Calculated properties

Crystal & Space group & Case & Method & Result & observed \\
\hline
Ti$_{2}$Sb & I4/mmm & - & r2SCAN meta-GGA & volume 18.9 A^3/atom & - \\
B2 ScPt & Pm-3m & - & GGA-PBEsol & phonon-limited resistivity along the most conductive direction at 300 K 19.28 uOhm cm; resistivity anisotropy ρ$_{max}$/ρ$_{min}$ 1.00; phonon-limited electrical resistivity at 77 K from the Ziman formula 4.48 uOhm cm; temperature coefficient of the phonon-limited resistivity at 300 K 0.34 % per K; Drude scattering time τ at 300 K 4.7 fs; unscreened plasma energy ħω_p calculated with the PBEsol functional 7.33 eV & - \\
Sn$_{2}$RbCl$_{5}$ & I4/mcm & - & r²SCAN, of the electrons alone, at long wavelengths & birefringence Δn 0.257; index of refraction 1.982 & - \\
In$_{2}$BaTe$_{4}$ & I422 & - & HSE06 hybrid DFT & calculated E$_{g}$^dir 1.92 eV & - \\
AgI & Fm-3m & - & r²SCAN+rVV10 & static k value 15.2 & AgI (sphalerite, F-43m): static permittivity 10 \\
RbCuPdSe5 & P21/m & - & HSE06 hybrid DFT & calculated band-gap energy 1.77 eV & - \\
GaBO$_{2}$Te & C2 & - & r2SCAN meta-GGA & electron effective mass 0.36 m₀ & - \\
Al$_{16}$Pt$_{7}$Li$_{6}$ & Fm-3m & wavelength: 633, thickness: 10 & GGA-PBEsol & minimum plasma energy over polarizations 3.81 eV; ratio of the second-largest to the largest principal plasma energy 1; reflectance R at λ = 633 nm 45 %; quasi-static Q$_{LSPR}$ (−ε$_{1}$/ε$_{2}$) at 633 nm 0.00; L* 71; a* 2 & - \\
Cs$_{2}$GeI$_{3}$Br & Cmc2$_{1}$ & - & r²SCAN+rVV10 & net spin moment 0.00 μB per atom & - \\
Ga$_{2}$Mg$_{2}$O$_{5}$ & P2$_{1}$ & - & r2SCAN meta-GGA & electron effective mass for density of states calculations 0.37 m₀; electron effective mass in the lightest direction 0.37 m₀; heaviest principal electron mass 0.38 m₀; CB to CB+1 separation ΔE at the CBM k-point 3.12 eV; density of states effective mass of holes m$_{dh}$ 16.95 m₀; lowest hole effective mass in any crystal direction 7.82 m₀ & - \\
Cu$_{2}$BaP$_{2}$ & I4/mmm & wavelength: 800, thickness: 10 & GGA-PBEsol & a* 2; b* component in CIE L*a*b* color space -3; C* value in CIELAB colour space 3; solar absorptivity of a planar surface 48 %; daylight transmittance at a film thickness of 10 nm 59 %; bandwidth of hyperbolic dispersion 0.00 eV & - \\
monoclinic copper germanium sulphide & - & - & r²SCAN+rVV10 & electron effective mass for density of states calculations 0.14 m₀; electron effective mass in the lightest direction 0.13 m₀; heaviest principal electron mass 0.19 m₀; CB to CB+1 separation ΔE at the CBM k-point 0.67 eV; density of states effective mass of holes m$_{dh}$ 1.47 m₀; lowest hole effective mass in any crystal direction 0.28 m₀ & - \\